First-principles data

With hybrid DFT (HSE06), we obtain for Cs2CeBr6 (P-3m1) a formation energy of -2.0 eV/atom. Calculations on a nanosheet of HfPt2S6 (R-3, no. 148) (1 layer) with r2SCAN+D3(BJ)-ATM yield a formation energy of -0.8 eV/atom. Calculations on Cd2Ge2PBi2As (C2, no. 5) with PET-OMat-S (machine-learned potential) yield a formation energy of 0.1 eV/atom. With LAK, we obtain for LiGeBiTe3 (P3m1, no. 156) (remark: doubtful: it includes the strain energy of another functional's geometry) a formation energy of -0.3 eV/atom. Calculations on Rh2CoAl (Fm-3m, no. 225) with SevenNet-l3i5 (machine-learned potential) yield a formation energy of -0.5 eV/atom. Calculations on La5AgZn4 (P4/mmm, no. 123) with DFT (PBEsol) yield a formation energy of -0.3 eV/atom. Calculations on Mg2AgInSe4 (Cm) with hybrid DFT (HSE06) yield a formation energy of -1.0 eV/atom. Calculations on Ba2LaO3 (Immm, no. 71) with BEEF-vdW (remark: doubtful: it includes the strain energy of another functional's geometry) yield a formation energy of -2.7 eV/atom. With hybrid DFT (HSE06), we obtain for Sc2InSe (P6_3/mmc, no. 194) (remark: doubtful: it includes the strain energy of another functional's geometry) a formation energy of -1.1 eV/atom. With DFT-LDA, we obtain for Nb2IrPdSi2 (Pmc21) (remark: doubtful: it includes the strain energy of another functional's geometry) a formation energy of -0.8 eV/atom. With DFT (PBEsol), we obtain for TiPt4 (Imma, no. 74) a formation energy of -0.7 eV/atom. Calculations on Zn2Si2PSb2As (C2, no. 5) with hybrid DFT (HSE06) yield a formation energy of -0.1 eV/atom. With DFT (PBEsol), we obtain for GdCu (Pm-3m, no. 221) a formation energy of -0.2 eV/atom. Calculations on MoCr (Pm-3m, no. 221) with vdW-DF-cx (remark: doubtful: it includes the strain energy of another functional's geometry) yield a formation energy of 0.1 eV/atom. With hybrid DFT (HSE06), we obtain for HfTi3V6Mo4 (Cm, no. 8) a formation energy of 0.0 eV/atom. With r2SCAN+rVV10, we obtain for Sn3Ge5S3Te5 (Pm) a formation energy of -0.2 eV/atom. Calculations on CsRbCaH4 (Cmcm, no. 63) with hybrid DFT (HSE06) yield a formation energy of -0.4 eV/atom. With SG4, we obtain for FrPbSb (C2/m, no. 12) (remark: doubtful: it includes the strain energy of another functional's geometry) a formation energy of -0.2 eV/atom. Calculations on CsCrSe2 (R-3m, no. 166) with hybrid DFT (HSE06) (remark: doubtful: it includes the strain energy of another functional's geometry) yield a formation energy of -1.0 eV/atom. With MS-PBEl, we obtain for MoReSe4 (Pmmn, no. 59) (remark: doubtful: it includes the strain energy of another functional's geometry) a formation energy of -0.3 eV/atom. With DFT (PBEsol), we obtain for Ti6In6P2N (C2/m, no. 12) a formation energy of -0.7 eV/atom. With DFT (PBEsol), we obtain for Na2PdCl6 (R-3, no. 148) (remark: doubtful: it includes the strain energy of another functional's geometry) a formation energy of -1.1 eV/atom. With MACE-MPA-0 (machine-learned potential), we obtain for Ga5N2As2Sb (R3m) a formation energy of -0.1 eV/atom. With DFT (PBEsol), we obtain for La3NTe3 (C2/m, no. 12) a formation energy of -1.6 eV/atom. With rev-vdW-DF2, we obtain for LaPd2Ga (R-3m, no. 166) (remark: doubtful: it includes the strain energy of another functional's geometry) a formation energy of -0.8 eV/atom. Calculations on BaMo3Te3 (P6_3/m, no. 176) with hybrid DFT (HSE06) (remark: doubtful: it includes the strain energy of another functional's geometry) yield a formation energy of -0.7 eV/atom. With DFT-LDA, we obtain for Cd3Zn2Se2Te3 (Imm2) (remark: doubtful: it includes the strain energy of another functional's geometry) a formation energy of -0.4 eV/atom. With DFT (PBEsol), we obtain for MgSn2 (C2/m, no. 12) a formation energy of -0.1 eV/atom. With MACE-MPA-0 (machine-learned potential), we obtain for SrCrNiP2 (I-4m2, no. 119) a formation energy of -0.8 eV/atom. Calculations on MoNiP (P-62m, no. 189) with DFT-LDA (remark: doubtful: it includes the strain energy of another functional's geometry) yield a formation energy of -0.7 eV/atom. With DFT (PBEsol), we obtain for InGa2BP4 (Pm, no. 6) a formation energy of -0.2 eV/atom. With DFT (PBEsol), we obtain for La2LuNbO7 (Ama2) a formation energy of -3.4 eV/atom.